Simulation summary

Q: What does r2SCAN meta-GGA give for tetragonal MgCu4P2 in No. 136?
A: The bulk modulus B is 117 GPa.